[transition-state theory on PBE0-D3(BJ)] gas-phase reaction ZnMe(NEtMe) → ZnHMe + MeN=CHMe (remark: not checked against measurements): common logarithm of the unimolecular rate coefficient in the high-pressure limit (s⁻¹), 200 °C = -5.1, common logarithm of the unimolecular rate coefficient in the high-pressure limit (s⁻¹), 300 °C = -1.8, common logarithm of the unimolecular rate coefficient in the high-pressure limit (s⁻¹), 400 °C = 0.5
[transition-state theory on r2SCAN-D4//PBE0-D3(BJ)] gas-phase reaction TaCl4(OiPr) → TaCl4(OH) + propene (remark: not checked against measurements): common logarithm of the unimolecular rate coefficient in the high-pressure limit (s⁻¹), 200 °C = -3.0, common logarithm of the unimolecular rate coefficient in the high-pressure limit (s⁻¹), 300 °C = 0.0, common logarithm of the unimolecular rate coefficient in the high-pressure limit (s⁻¹), 400 °C = 2.1
[transition-state theory on PBE0-D3(BJ)] gas-phase reaction InH2(iPr) → InH3 + propene (remark: not checked against measurements): common logarithm of the unimolecular rate coefficient in the high-pressure limit (s⁻¹), 200 °C = -2.9, common logarithm of the unimolecular rate coefficient in the high-pressure limit (s⁻¹), 300 °C = -0.2, common logarithm of the unimolecular rate coefficient in the high-pressure limit (s⁻¹), 400 °C = 1.8
[transition-state theory on ωB97M(2)//PBE0-D3(BJ)] gas-phase reaction NbO(OtBu)3 → NbO(OH)(OtBu)2 + Me2C=CH2 (remark: not checked against measurements): common logarithm of the unimolecular rate coefficient in the high-pressure limit (s⁻¹), 200 °C = -10.1, common logarithm of the unimolecular rate coefficient in the high-pressure limit (s⁻¹), 300 °C = -5.8, common logarithm of the unimolecular rate coefficient in the high-pressure limit (s⁻¹), 400 °C = -2.7
[transition-state theory on PBE0-D3(BJ)] gas-phase reaction GaMe2(nBu) → GaHMe2 + C4H8, C4H8: 1-butene (remark: not checked against measurements): common logarithm of the unimolecular rate coefficient in the high-pressure limit (s⁻¹), 200 °C = -1.9, common logarithm of the unimolecular rate coefficient in the high-pressure limit (s⁻¹), 300 °C = 0.8, common logarithm of the unimolecular rate coefficient in the high-pressure limit (s⁻¹), 400 °C = 2.7
[transition-state theory on CCSD(T)//PBE0-D3(BJ)] gas-phase reaction GaMe2Et → GaHMe2 + C2H4 (remark: not checked against measurements): common logarithm of the unimolecular rate coefficient in the high-pressure limit (s⁻¹), 200 °C = -4.5, common logarithm of the unimolecular rate coefficient in the high-pressure limit (s⁻¹), 300 °C = -1.5, common logarithm of the unimolecular rate coefficient in the high-pressure limit (s⁻¹), 400 °C = 0.6
[transition-state theory on ωB97M-V//PBE0-D3(BJ)] the gas-phase reaction AlH2(vinyl) → AlH3 + C2H2 (remark: not checked against measurements; the saddle lies below the separated products): common logarithm of the unimolecular rate coefficient in the high-pressure limit (s⁻¹), 200 °C = -7.6, common logarithm of the unimolecular rate coefficient in the high-pressure limit (s⁻¹), 300 °C = -3.9, common logarithm of the unimolecular rate coefficient in the high-pressure limit (s⁻¹), 400 °C = -1.4
[transition-state theory on PBE0-D3(BJ)] gas-phase reaction As(NHMe)3 → AsH(NHMe)2 + HN=CH2 (remark: not checked against measurements): common logarithm of the unimolecular rate coefficient in the high-pressure limit (s⁻¹), 200 °C = -9.7, common logarithm of the unimolecular rate coefficient in the high-pressure limit (s⁻¹), 300 °C = -5.7, common logarithm of the unimolecular rate coefficient in the high-pressure limit (s⁻¹), 400 °C = -2.9
[transition-state theory on ωB97M(2)//PBE0-D3(BJ)] gas-phase reaction Zr(NMe2)3(NiPr2) → ZrH(NMe2)3 + iPrN=CMe2 (remark: not checked against measurements; the saddle lies below the separated products): common logarithm of the unimolecular rate coefficient in the high-pressure limit (s⁻¹), 200 °C = -4.6, common logarithm of the unimolecular rate coefficient in the high-pressure limit (s⁻¹), 300 °C = -1.5, common logarithm of the unimolecular rate coefficient in the high-pressure limit (s⁻¹), 400 °C = 0.7
[transition-state theory on ωB97M(2)//PBE0-D3(BJ)] gas-phase reaction Ga(NiPr2)3 → GaH(NiPr2)2 + iPrN=CMe2 (remark: not checked against measurements): common logarithm of the unimolecular rate coefficient in the high-pressure limit (s⁻¹), 200 °C = -4.8, common logarithm of the unimolecular rate coefficient in the high-pressure limit (s⁻¹), 300 °C = -1.7, common logarithm of the unimolecular rate coefficient in the high-pressure limit (s⁻¹), 400 °C = 0.5
[transition-state theory on PBE0-D3(BJ)] the gas-phase reaction SnH3(NMe2) → SnH4 + MeN=CH2 (remark: not checked against measurements): common logarithm of the unimolecular rate coefficient in the high-pressure limit (s⁻¹), 200 °C = -15.2, common logarithm of the unimolecular rate coefficient in the high-pressure limit (s⁻¹), 300 °C = -10.2, common logarithm of the unimolecular rate coefficient in the high-pressure limit (s⁻¹), 400 °C = -6.7
[transition-state theory on ωB97M(2)//PBE0-D3(BJ)] gas-phase reaction SnH3(SiH3) → SnH2 + SiH4 (remark: not checked against measurements): common logarithm of the unimolecular rate coefficient in the high-pressure limit (s⁻¹), 200 °C = -3.1, common logarithm of the unimolecular rate coefficient in the high-pressure limit (s⁻¹), 300 °C = -0.2, common logarithm of the unimolecular rate coefficient in the high-pressure limit (s⁻¹), 400 °C = 1.8
[transition-state theory on ωB97M-V//PBE0-D3(BJ)] the gas-phase reaction Zr(NiPr2)4 → Zr(NHiPr)(NiPr2)3 + propene (remark: not checked against measurements): common logarithm of the unimolecular rate coefficient in the high-pressure limit (s⁻¹), 200 °C = -17.2, common logarithm of the unimolecular rate coefficient in the high-pressure limit (s⁻¹), 300 °C = -11.9, common logarithm of the unimolecular rate coefficient in the high-pressure limit (s⁻¹), 400 °C = -8.1
[transition-state theory on ωB97M(2)//PBE0-D3(BJ)] the gas-phase reaction SiMe3(NHiPr) → SiMe3(NH2) + propene (remark: not checked against measurements): common logarithm of the unimolecular rate coefficient in the high-pressure limit (s⁻¹), 200 °C = -19.2, common logarithm of the unimolecular rate coefficient in the high-pressure limit (s⁻¹), 300 °C = -13.6, common logarithm of the unimolecular rate coefficient in the high-pressure limit (s⁻¹), 400 °C = -9.6
[transition-state theory on r2SCAN-D4//PBE0-D3(BJ)] gas-phase reaction GaH2(OMe) → GaH3 + HCHO (remark: not checked against measurements; the saddle lies below the separated products): common logarithm of the unimolecular rate coefficient in the high-pressure limit (s⁻¹), 200 °C = -1.9, common logarithm of the unimolecular rate coefficient in the high-pressure limit (s⁻¹), 300 °C = 0.7, common logarithm of the unimolecular rate coefficient in the high-pressure limit (s⁻¹), 400 °C = 2.6
[transition-state theory on CCSD(T)//PBE0-D3(BJ)] gas-phase reaction InH2(OMe) → InH + MeOH (remark: not checked against measurements): common logarithm of the unimolecular rate coefficient in the high-pressure limit (s⁻¹), 200 °C = -6.1, common logarithm of the unimolecular rate coefficient in the high-pressure limit (s⁻¹), 300 °C = -2.7, common logarithm of the unimolecular rate coefficient in the high-pressure limit (s⁻¹), 400 °C = -0.3
[transition-state theory on PBE0-D3(BJ)] gas-phase reaction AlH2(OEt) → AlH + EtOH (remark: not checked against measurements): common logarithm of the unimolecular rate coefficient in the high-pressure limit (s⁻¹), 200 °C = -17.9, common logarithm of the unimolecular rate coefficient in the high-pressure limit (s⁻¹), 300 °C = -12.4, common logarithm of the unimolecular rate coefficient in the high-pressure limit (s⁻¹), 400 °C = -8.5
[transition-state theory on CCSD(T)//PBE0-D3(BJ)] gas-phase reaction Ta(NEt)(OiPr)3 → Ta(NEt)(OH)(OiPr)2 + propene (remark: not checked against measurements): common logarithm of the unimolecular rate coefficient in the high-pressure limit (s⁻¹), 200 °C = -15.1, common logarithm of the unimolecular rate coefficient in the high-pressure limit (s⁻¹), 300 °C = -10.0, common logarithm of the unimolecular rate coefficient in the high-pressure limit (s⁻¹), 400 °C = -6.4
[transition-state theory on CCSD(T)//PBE0-D3(BJ)] gas-phase reaction Bi(OiPr)3 → Bi(OH)(OiPr)2 + propene (remark: not checked against measurements): common logarithm of the unimolecular rate coefficient in the high-pressure limit (s⁻¹), 200 °C = -13.5, common logarithm of the unimolecular rate coefficient in the high-pressure limit (s⁻¹), 300 °C = -8.7, common logarithm of the unimolecular rate coefficient in the high-pressure limit (s⁻¹), 400 °C = -5.2
[transition-state theory on r2SCAN-D4//PBE0-D3(BJ)] gas-phase reaction TiCp(OiPr)3 → TiCp(OH)(OiPr)2 + propene (remark: not checked against measurements): common logarithm of the unimolecular rate coefficient in the high-pressure limit (s⁻¹), 200 °C = -11.8, common logarithm of the unimolecular rate coefficient in the high-pressure limit (s⁻¹), 300 °C = -7.4, common logarithm of the unimolecular rate coefficient in the high-pressure limit (s⁻¹), 400 °C = -4.3
[transition-state theory on r2SCAN-D4//PBE0-D3(BJ)] the gas-phase reaction BCl2(NHEt) → BCl2(NH2) + C2H4 (remark: not checked against measurements): common logarithm of the unimolecular rate coefficient in the high-pressure limit (s⁻¹), 200 °C = -22.3, common logarithm of the unimolecular rate coefficient in the high-pressure limit (s⁻¹), 300 °C = -16.0, common logarithm of the unimolecular rate coefficient in the high-pressure limit (s⁻¹), 400 °C = -11.5
[transition-state theory on CCSD(T)//PBE0-D3(BJ)] the gas-phase reaction TiCl3(OMe) → TiHCl3 + HCHO (remark: not checked against measurements; the saddle lies below the separated products): common logarithm of the unimolecular rate coefficient in the high-pressure limit (s⁻¹), 200 °C = -15.8, common logarithm of the unimolecular rate coefficient in the high-pressure limit (s⁻¹), 300 °C = -10.6, common logarithm of the unimolecular rate coefficient in the high-pressure limit (s⁻¹), 400 °C = -6.9
[transition-state theory on CCSD(T)//PBE0-D3(BJ)] gas-phase reaction Zr(tBu)Cl3 → ZrHCl3 + Me2C=CH2 (remark: not checked against measurements): common logarithm of the unimolecular rate coefficient in the high-pressure limit (s⁻¹), 200 °C = -0.6, common logarithm of the unimolecular rate coefficient in the high-pressure limit (s⁻¹), 300 °C = 1.9, common logarithm of the unimolecular rate coefficient in the high-pressure limit (s⁻¹), 400 °C = 3.6
[transition-state theory on ωB97M(2)//PBE0-D3(BJ)] gas-phase reaction ZnH(tBu) → ZnH2 + Me2C=CH2 (remark: not checked against measurements): common logarithm of the unimolecular rate coefficient in the high-pressure limit (s⁻¹), 200 °C = -7.6, common logarithm of the unimolecular rate coefficient in the high-pressure limit (s⁻¹), 300 °C = -3.9, common logarithm of the unimolecular rate coefficient in the high-pressure limit (s⁻¹), 400 °C = -1.2